First-principles data

PBEsol on rescaled r2SCAN geometries (VASP) run on boron arsenide (BAs) (#216), Sn_As at the (111) CTB, a rotation twin, charge -1 (remark: not checked against measurements; uncertain by about 0.005 eV from the potential step across the fault) finished: segregation energy (on the site nearest the fault plane, negative if bound, from the side of the polar fault on which the guest's energy is lower) = -0.083 eV
rev-vdW-DF2 run on Br substituting for one Si atom at a depth of 2.6 Å in Si-terminated RhSi(011) (MnP structure), axes b < a < c (remark: this method missed its lab check on pure metals; reference state: a whole plane shifted sideways, so it may depend on the slab's size) finished: segregation energy (from the like site 4.2 Å deep, negative if this site is favored) = 0.59 eV
BEEF-vdW on rescaled rev-vdW-DF2 geometries run on one Cu atom filling a single Co vacancy 3.0 Å beneath the Co/Si-terminated (100) facet of CoSi (remark: the same calculation in rev-vdW-DF2 missed its lab check on pure metals) finished: segregation energy (from the like site 4.3 Å deep, negative if this site is favored) = -0.12 eV
PBEsol on r2SCAN geometries run on iridium (Ir) (#225), La replacing Ir at the peak of the γ-surface path for a 1/6[112̄] displacement on (111) (remark: not checked against measurements) finished: segregation energy (on the site nearest the fault plane, negative if bound) = -0.737 eV
r²SCAN run on silver (Ag) (#225), Re replacing Ag at the peak of the γ-surface path for a 1/6[112̄] displacement on (111) (remark: not checked against measurements) finished: segregation energy (on the site nearest the fault plane, negative if bound) = 0.072 eV, segregation energy (on the lowest site near the fault, negative if bound) = 0.003 eV, change in the fault energy per 1% of sites (estimated for a dilute random solution) = 3.6 mJ/m²
r²SCAN run on aluminum nitride (AlN) (#186), single N vacancy at the (112̄0) PSF, with a shift of 1/2[1-101], charge +1 (remark: not checked against measurements) finished: segregation energy (on the site nearest the fault plane, negative if bound) = -0.497 eV
r2SCAN+rVV10 on rescaled rev-vdW-DF2 geometries run on Hf-substituted IrSi(011) (Si-terminated, one Si → Hf, site depth 1.5 Å), axes b < a < c (remark: the same calculation in rev-vdW-DF2 missed its lab check on pure metals; a whole plane shifted sideways, so it may depend on the slab's size; reference state: a whole plane shifted sideways, so it may depend on the slab's size) finished: segregation energy (from the like site 4.5 Å deep, negative if this site is favored) = 0.19 eV
PBEsol on r2SCAN geometries run on rhodium (Rh) (#225), Ga_Rh at the (111) intrinsic stacking fault (remark: not checked against measurements) finished: segregation energy (on the site nearest the fault plane, negative if bound) = -0.137 eV
r²SCAN run on copper (Cu) (#225), Cr replacing Cu at the peak of the γ-surface path for a 1/2[11̄0] displacement on (110) (remark: not checked against measurements) finished: segregation energy (on the site nearest the fault plane, negative if bound) = 0.039 eV, segregation energy (on the lowest site near the fault, negative if bound) = -0.048 eV
PBEsol on rescaled r2SCAN geometries (VASP) run on gallium phosphide (GaP) (#216), Ge substituting for P at the (110) antiphase boundary, after sliding sideways from the ideal structure, charge -1 (remark: not checked against measurements; the reference site may not be converged) finished: segregation energy (on the site nearest the fault plane, negative if bound) = -0.346 eV
RPBE on rescaled r2SCAN geometries (VASP) run on Al (Fm-3m), Bi on Al's site at the intrinsic stacking fault on (111) (remark: not checked against measurements) finished: segregation energy (on the site nearest the fault plane, negative if bound) = -0.158 eV
HSE06 on r2SCAN geometries (VASP) run on gallium antimonide (GaSb) (#216), Mg substituting for Ga at the (110) antiphase boundary, charge -1 (remark: not checked against measurements) finished: segregation energy (on the site nearest the fault plane, negative if bound) = 0.463 eV, segregation energy (on the lowest site near the fault, negative if bound) = -0.032 eV
r²SCAN run on aluminum arsenide (AlAs) (#216), Tl_Al at the (111) intrinsic stacking fault, charge 0 (remark: not checked against measurements) finished: segregation energy (on the site nearest the fault plane, negative if bound) = -0.015 eV, segregation energy (on the lowest site near the fault, negative if bound) = -0.021 eV, change in the fault energy per 1% of sites (estimated for a dilute random solution) = 0.1 mJ/m²
r²SCAN run on ruthenium aluminide (RuAl) (#221), Zr substituting for Ru at the (110) antiphase boundary, with a shift of 1/2[1-11], after sliding sideways from the ideal structure (remark: not checked against measurements) finished: segregation energy (on the site nearest the fault plane, negative if bound) = 0.122 eV, segregation energy (on the lowest site near the fault, negative if bound) = -0.024 eV
r²SCAN run on InN (P63mc), C on N's site at the inversion domain boundary of the type IDB* on (10-10), charge -1 (remark: not checked against measurements) finished: segregation energy (on the site nearest the fault plane, negative if bound) = 0.147 eV, segregation energy (on the lowest site near the fault, negative if bound) = -0.039 eV
r2SCAN (VASP) run on gold (Au) (#225), Bi_Au at the (111) CTB (remark: not checked against measurements) finished: segregation energy (on the site nearest the fault plane, negative if bound) = -0.070 eV